Computed values

crystal & symmetry & case & theory & remark & result \\
\hline
SrPtO$_{3}$ & R$\bar{3}$ & - & r2SCAN & - & bulk modulus 134 GPa \\
CuZn$_{2}$AlS$_{4}$ & I$\bar{4}$2m & P substituting for S (PS) & the study of a defect in HSE06 (with r2SCAN's lattice and size correction) & - & defect's donor level by HSE06, below the conduction-band bottom 3.06 eV; defect's acceptor level by HSE06, above the valence-band top 1.05 eV; defect's deepest level by HSE06, from the nearer band edge 1.05 eV \\
NiCu$_{11}$Ge$_{4}$ (001) & P2$_{1}$/m & ISPIN = 1 & r2SCAN & - & surface energy 1.12 J/m² \\
NbB3O6 & Pm & - & HSE06 & - & calculated least direct gap 2.15 eV \\
Zn$_{2}$NiRe$_{2}$TeO$_{14}$ (0001) & P$\bar{3}$1c & - & r2SCAN+rVV10 & - & semilocal electron affinity 7.55 eV; semilocal ionisation energy 9.26 eV \\
ordered In$_{0.5}$Ga$_{0.25}$Al$_{0.25}$As & P222$_{1}$ & - & the study of doping limits (r2SCAN, against HSE06's band edges) & - & n-type doping limit below the conduction-band bottom -0.67 eV; p-type doping limit above the valence-band top -0.43 eV \\
In2ONF & Ibca & F vacancy & a hydrogen-like model (on r2SCAN+rVV10's band mass) & a hydrogen-like estimate & defect's donor level by DD-RSH-CAM, below the conduction-band bottom 0.02 eV; distance of the F vacancy's deepest level from a band edge, by DD-RSH-CAM 0.02 eV \\
ordered CuGaGe$_{0.5}$Si$_{0.5}$S$_{4}$ (010) & C2 & slab: large & the study of adsorption in HSE06+D4 (starting from r2SCAN's structures) & on one of two sides that nearly tie & adsorption energy of CO by HSE06+D4 -0.86 eV \\